Calculated properties

bare W(110) vs. a-SiO₂ (4.1 OH/nm²), initial uptake of (cyclopentadienyl)tris(dimethylamido)hafnium after the inhibitor trimethoxy(propyl)silane (100 Pa; a layer with a one-molecule gap in each cell wherever it stays), precursor at 10 Pa by transition-state theory on rev-vdW-DF2//r2SCAN+rVV10 (no better than guessing on published processes) (remark: this method missed its lab check on sticking probabilities; first steps on ideal surfaces, not a film's selectivity; one patch of a glass that a learned potential made; the slab has a lower form; this approach missed its lab check on selectivity) => decadic logarithm of the uptake rate ratio r(W(110))/r(SiO₂) at 150 °C 0.0